When the gas-phase dissociative ionization e⁻ + SiF2(OEt) → SiF2⁺ + OEt + 2 e⁻ is calculated with r2SCAN-D4//ωB97X-D3(BJ) (remark: not checked against measurements; a structure keeps a stray imaginary mode), the thermochemical threshold energy at 0 K is 13.41 eV.